First-principles data

HISS gives a single oxygen vacancy with an added NH unit near the amorphous Al2O3/amorphous InGa3Zn2O8 heterointerface (0.3 Å into the a-InGa3Zn2O8 from interface 1) (remark: one site in one model; includes a wider rearrangement of the stack; a lower structure may be missing; not checked against measurements) a passivation reaction energy (negative if exothermic) exchanging atoms with N2 molecules and H2 molecules (Fermi level at mid-gap of amorphous InGa3Zn2O8) of 2.18 eV and a passivation reaction energy (negative if exothermic) from NH3, releasing H2 (Fermi level at mid-gap of amorphous InGa3Zn2O8) of 3.41 eV.
r²SCAN predicts that a single oxygen vacancy with an added NH unit near the amorphous SiO2/amorphous InGaZnO4 heterointerface (3.3 Å into the a-InGaZnO4 from interface 1) (remark: one site in one model; includes a wider rearrangement of the stack; a lower structure may be missing; the passivant doesn't stay bonded at the defect; an unsure charge correction; not checked against measurements) has a passivation reaction energy (negative if exothermic) exchanging atoms with N2 molecules and H2 molecules (Fermi level at mid-gap of amorphous InGaZnO4) of 1.61 eV and a passivation reaction energy (negative if exothermic) from NH3, releasing H2 (Fermi level at mid-gap of amorphous InGaZnO4) of 2.60 eV.